{"formula": "CuNiF6", "sg": "R-3", "xc": "r²SCAN+U", "EFG V_zz (Cu) [×10²¹ V/m²]": -0.192, "η_Q(Cu)": 0.00, "modulus of the copper nuclear quadrupole coupling e²Qq/h [MHz]": 1.02, "maximum copper nuclear quadrupole resonance (NQR) frequency [MHz]": 0.511, "EFG V_zz (Ni) [×10²¹ V/m²]": 15.6, "η_Q(Ni)": 0.00}
{"formula": "KW₂O₅(AsO₄)", "sg": "P2₁2₁2₁", "xc": "r2SCAN meta-GGA", "modulus of the arsenic nuclear quadrupole coupling e²Qq/h [MHz]": 50.4, "maximum arsenic nuclear quadrupole resonance (NQR) frequency [MHz]": 26.4}